| crystal | space group | functional | remark | excess enthalpy over a mechanical mixture of P-43m Ag3InTiSe4 and P-43m Cu3InTiSe4 [meV atom⁻¹] |
|---|---|---|---|---|
| tetragonal TiInAgCu2Se4 | P-42m | rMS-RPBEl | doubtful: the cell and its end members may not have kept one structure | -20.50 |